First-principles data

a-InGaZnO4 cooled at a rate of 3 × 10¹² K/s, O atom (neighbours Ga at 1.87 Å (which has 4 O), Ga at 1.95 Å (6 O), In at 2.07 Å (5 O)), pristine structure from quench run 5, 1 eV line broadening, absolute energy scale set by the measured peak of ZnO by r2SCAN with half a core hole (remark: such values missed their lab check; a learned potential made the glass) => X-ray absorption onset E_onset at the O K edge (0.25 Mb criterion) 532.14 eV, O K-edge XAS intensity-weighted average energy (IWAE, 528–548 eV) 539.05 eV, energy of the 1st of 5 peaks in the oxygen K-edge X-ray absorption spectrum 535.1 eV, O K-edge XAS peak position (peak 2 of 5) 537.4 eV, hν at O K-edge XAS peak 3 of 5 539.9 eV, E_peak (O K-edge XAS, peak 4 of 5) 541.3 eV
non-crystalline Ga-Zn oxide of metal composition Ga:Zn = 2:1, O atom (neighbours Ga at 1.82 Å (which has 4 O), Ga at 1.89 Å (5 O), Zn at 2.09 Å (4 O)), pristine structure from quench run 3, 1 eV line broadening, absolute energy scale set by the measured peak of ZnO by r2SCAN with a full core hole (remark: such values missed their lab check; a learned potential made the glass) => X-ray absorption onset E_onset at the O K edge (0.25 Mb criterion) 532.15 eV, O K-edge XAS intensity-weighted average energy (IWAE, 528–548 eV) 539.07 eV, energy of the 1st of 3 peaks in the oxygen K-edge X-ray absorption spectrum 534.0 eV, O K-edge XAS peak position (peak 2 of 3) 539.4 eV, hν at O K-edge XAS peak 3 of 3 542.7 eV
amorphous InGaZnO_x (In/Ga/Zn molar ratio 3/2/1), O atom (neighbours In at 2.08 Å (which has 4 O), In at 2.10 Å (6 O), In at 2.11 Å (5 O), In at 2.23 Å (6 O); 2.82 Å from the defect) at an O vacancy (charge +2; the missing O was bonded to 4 In; nearest metals In at 2.4 Å, In at 2.6 Å, In at 2.6 Å, In at 2.7 Å and Ga at 3.8 Å), 1 eV smearing, energy calibration from the experimental ZnO peak position by r2SCAN with half a core hole (remark: such values missed their lab check; a learned potential made the glass) => X-ray absorption onset E_onset at the O K edge (0.25 Mb criterion) 531.56 eV, O K-edge XAS intensity-weighted average energy (IWAE, 528–548 eV) 538.92 eV, energy of the 1st of 3 peaks in the oxygen K-edge X-ray absorption spectrum 534.1 eV, O K-edge XAS peak position (peak 2 of 3) 537.1 eV, hν at O K-edge XAS peak 3 of 3 540.3 eV
amorphous InGaZnO_x (In/Ga/Zn molar ratio 1/4/1), O atom (neighbours Ga at 1.85 Å (which has 4 O), Ga at 1.87 Å (4 O), Ga at 1.91 Å (5 O); 2.41 Å from the defect) at an O vacancy (charge +2; the missing O was bonded to 1 In and 3 Ga; nearest metals Ga at 2.1 Å, Ga at 2.2 Å, Ga at 2.3 Å, In at 2.5 Å and Ga at 3.1 Å), 1 eV smearing, energy calibration from the experimental ZnO peak position by r2SCAN with a full core hole (remark: such values missed their lab check; a learned potential made the glass; includes a lasting rearrangement of the glass) => X-ray absorption onset E_onset at the O K edge (0.25 Mb criterion) 532.85 eV, O K-edge XAS intensity-weighted average energy (IWAE, 528–548 eV) 538.94 eV, energy of the 1st of 2 peaks in the oxygen K-edge X-ray absorption spectrum 535.0 eV, O K-edge XAS peak position (peak 2 of 2) 538.1 eV